Computed values

Q: What does r2SCAN give for ordered Ba2CaSn0.5Ge0.5Te4 (C2/m) (+1.5% [001]/[010] shear strain)?
A: The average nearest-neighbor distance ⟨dNN⟩ is 3.251 Å, the shortest bond length from Ca to its first coordination sphere is 3.204 Å and the maximum first-shell Ca–neighbour separation r_max is 3.265 Å.

Q: What does r²SCAN+rVV10 give for O2PbZn (P4mm) (keeping the SnZnO2 lattice)?
A: The average nearest-neighbor distance ⟨dNN⟩ is 2.108 Å and the mean distance d_avg of the 4 nearest atoms from the Pb site is 2.297 Å.